DFT results

compound & symmetry & method & remark & lowest optical phonon at the zone centre (negative if imaginary) [cm⁻¹] \\
\hline
MoRu7 & P-6m2 & GGA-PBEsol & - & 66.08 \\
Hf$_{2}$RuRh & P4/mmm, no. 123 & MACE-MPA-0 (machine-learned potential) & - & 74.81 \\
NaLiZnTe$_{2}$ & P3m1, no. 156 & GGA-PBEsol & - & 51.70 \\
MgZn2Se3 & I-4m2 & PET-OMat-S (machine-learned potential) & - & 62.86 \\
RbPdF6 & R-3m & GGA-PBEsol & - & -29.45 \\
Na4AgCl5 & R-3m & PET-MAD-S 1.6 (machine-learned potential) & - & 46.46 \\
LaY$_{3}$In$_{2}$ & Pmc2$_{1}$, no. 26 & GGA-PBEsol & - & -54.61 \\
Ag5F4Br & I4/m & GGA-PBEsol & - & -49.46 \\
FeCo$_{3}$Ni$_{4}$ & R3m, no. 160 & GGA-PBEsol & - & 52.22 \\
ordered Ta$_{2}$W$_{2.5}$Mo$_{0.5}$ & P4/mmm, no. 123 & EAM (force field) & - & 52.32 \\
BaTeI & Immm, no. 71 & SevenNet-0 (machine-learned potential) & - & 34.53 \\
La$_{6}$Ru$_{2}$Zn & C2/m, no. 12 & GGA-PBEsol & - & 42.07 \\
PtAgBi$_{6}$ & R-3, no. 148 & PET-MAD-S 1.6 (machine-learned potential) & doubtful: it relaxed to a cell whose proportions differ from the given one's by over 8% & 32.57 \\
In$_{2}$SiS$_{2}$Se & P-1, no. 2 & rVV10 & - & 34.66 \\
NbRhCuIn & F-43m, no. 216 & PET-OMat-S (machine-learned potential) & - & 110.0 \\
TlCuS & P4/nmm, no. 129 & rVV10 & - & 30.97 \\